monoclinic C2H5N4Cl in P21 by HSE06 hybrid DFT -> computed least direct gap 5.21 eV, computed band gap with spin-orbit coupling 5.17 eV
KErMgCl6 in P-31c by HSE06 hybrid DFT (remark: 4f levels left out) -> computed least direct gap 6.93 eV